First-principles data

| compound | symmetry | system | theory | remark | result |
|---|---|---|---|---|---|
| MgZn3S2Se2 | R3m | -0.5% uniaxial strain along [0001] | r2SCAN meta-GGA | - | lowest zone-centre optic mode frequency (negative when imaginary) 45.90 cm^-1; average electronic part of the relative permittivity 5.367; n_avg (long-wavelength limit, mean over directions) 2.317; double refraction (n_e − n_o) -0.017 |
| GaBNAs | P-6m2 | - | rev-vdW-DF2 | - | bulk modulus B 69 GPa |
| Ga₃AlB₃N₇ | No. 160 | at 4 GPa | r2SCAN meta-GGA | - | volume 8.8 Å³ per atom |
| tungsten | No. 191 | - | HSE06 hybrid DFT | without LO-TO splitting | ω_max(Γ) 168 cm^-1 |
| CaMgGe | F-43m | - | DFT (PBEsol) | doubtful | ε(0) 17.4 |
| Ca₂ZnO₂I₂ | No. 12 | - | DFT (PBEsol) | - | E_f -2.08 eV per atom |
| Sc₃S₄ | No. 139 | - | r2SCAN meta-GGA | - | phonon contribution to the basal-plane electrical resistivity at 300 K 24.23 μΩ-cm; ρ_c (phonon-limited, 300 K) 30.77 μΩ-cm; electron-phonon interaction constant lambda 0.258; electron MFP at 300 K 9.195 nm |
| Rb₂NaP | No. 194 | +1.5% biaxial strain in the (0001) plane | rSCAN | - | volume 34.4 Å³ per atom |